Calculated properties

r2SCAN+rVV10 predicts that the reaction HfCp2Cl2 → C10H9Cl2Hf* + H* (by C-H scission; HfCp2Cl2 = dichlorobis(cyclopentadienyl)hafnium) at a full inhibitor layer of aniline (bound by aniline → C6H6N* + ½ H2; 2.7 per nm²), less one molecule per cell, on clean tungsten (110) surface (1.48 nm² periodic slab model) has a QTAIM charge of the reacting W atom at the transition state of 0.24 e, a QTAIM charge of the reacting C atom at the transition state of -0.29 e and a QTAIM charge of the reacting H atom at the transition state of -0.08 e.